Simulation summary

NiMnS2 in I-42d
functional: r2SCAN+rVV10
maximum atomic magnetic moment μ_max: 3.92 μ_B
μ_0M_s: 0.48 T
absolute value of the spin polarization at EF: 100 %